Computed values

At the HSEsol level, Cu₄TiS₄ [I-42m, #121] shows a computed electronic band gap of 2.4 eV. At the DFT-r2SCAN level, Cu₂HfZrSe₄ [P3m1, #156] shows a computed electronic band gap of 0.0 eV. At the DFT-r2SCAN level, Na₃NbO₄ [P6₃mc, #186] shows a formation energy from the elements of -2.4 eV per atom. According to r²SCAN+U, Ba2EuNiTa2O9 [P-3m1] (remark: the magnetic order is undecided) has a maximum local magnetic moment of 6.83 μ_B, a μ_0M_s of 0.00 T and an energy of the lowest non-ferromagnetic order relative to the ferromagnetic state of 0.0 meV per magnetic atom.